First-principles data

According to r2SCAN+D3(BJ)-ATM, ZnBiCl (Cmcm) has an atomic volume of 28.2 A^3/atom.
According to PBEsol, Y2Si3Al3 (Pmmm) has an E_f of -0.40 eV atom⁻¹.
According to LAK, Ba2Zn2SiSn (P-6m2) (remark: doubtful: it includes the strain energy of another functional's geometry) has an E_f of -0.45 eV atom⁻¹.
At the HISS level, Ca4Au4As3P (Fmm2) shows a density of states within about 0.4 eV of the Fermi energy of 0.151 states/eV per atom and an energy of mixing ΔE_mix (reference states: CaAuAs and CaAuP, both in space group P-6m2) of -0.154 meV atom⁻¹.